Calculated properties

Compound & Space group & System & Functional & Remark & Ionization potential [eV] \\
\hline
MoSeTe & No. 160 & nanosheet, 1-layer & LDA & doubtful & 5.57 \\
Ba₂HfO₄ & No. 139 & (001) surface plane, 13.6 Å thin film & LDA & - & 3.43 \\
ZnSiN₂ (zinc silicon nitride) & No. 166 & (112̄0) surface plane, 5.6 Å thin film & PBEsol & - & 5.35 \\
S₄SnZr & No. 10 & nanosheet, N = 2 layers & HSE06 & - & 7.22 \\